DFT results

compound, space group, functional, "logarithmic mean energy of the phonons that couple, with spin-orbit coupling [meV]", "London penetration depth without defects, with spin-orbit coupling [nm]", "coherence length without defects, with spin-orbit coupling [nm]", "spread of the superconducting gap over the Fermi surface, with spin-orbit coupling [%]", "product of λ and the phonons' mean square energy, with spin-orbit coupling [meV²]"
Sc6OsBi2, P-62m, DFT (PBEsol), 10.7, 136, 69, 42, 148
Pt3Te8, R-3, DFT (PBEsol), 10.4, 69, 161, 46, 93